At the DFT (r2SCAN) level, Zn4AuZr [P6/mmm, #191] shows a nearest neighbours (Zn–Zn) of 2.48 Å, a nearest neighbours (Au–Zn) of 2.88 Å and a nearest neighbours (Zr–Zn) of 2.92 Å.

At the DFT (r2SCAN) level, AlIr3Ti2 [Cmmm, #65] shows a unscreened plasma energy of free electrons of 4.00 eV, a least unscreened plasma energy over polarisations of 2.49 eV, a lowest plasmon of 19.71 eV, a sunlight absorbed by an opaque piece of 46 %, a daylight through a 10 nm film of 22 % and a width of hyperbolic range of 0.00 eV.

According to r²SCAN+U, Ba3CrHf2O9 [C2/m] has an elastic constant (C46) of 3.3 GPa.

According to r²SCAN + SOC, lead monoselenide [Cmcm, #63] has a valence spin splitting of 0.00 meV, a valence spin splitting coefficient α of 0.00 eV Å, a conduction spin splitting of 0.00 meV and a conduction spin splitting coefficient α of 0.00 eV Å.

According to DFT (r2SCAN), AlAuV2 [I4/mmm, #139] has an interband ε2 (0.5 eV) of 28, an interband ε2 (0.75 eV) of 22, an interband ε2 (1 eV) of 19, an interband ε2 (1.25 eV) of 20, an interband ε2 (1.5 eV) of 16 and an interband ε2 (2 eV) of 19.

According to DFT (r2SCAN), SnAu3Y2 [Pmm2, #25] has a permittivity at 633 nm (ε1) of -0.32 and a permittivity at 633 nm (ε2) of 19.

According to DFT (r2SCAN), Au2InSn [Pmmn] has a resistivity times mean free path along worst axis of 15.4 ×10⁻¹⁶ Ω m².

According to DFT (r2SCAN), Sn4Pt2Ba3 [C2/m, #12] has a mean Bader charge (Ba) of 1.32 e, a mean Bader charge (Pt) of -1.32 e and a mean Bader charge (Sn) of -0.33 e.

At the DFT (r2SCAN) level, Ru3NiY2 [R-3m, #166] shows a width of hyperbolic range of 0.00 eV and a mean interband ε2 from 800 to 2500 nm of 64.

At the DFT (r2SCAN) level, GaZnMg2 [Amm2, #38] shows a volume of 18.4 Å³ per atom.

According to hybrid DFT (HSE06), Rb2NpP2O8 [P-3, #147] has a calculated band gap of 4.03 eV.

According to DFT (r2SCAN), NbNi8Pt3 [P3m1] has a states at Fermi level with spin-orbit coupling of 0.83 per eV per atom and a cohesive energy with spin-orbit coupling of 5.02 eV/atom.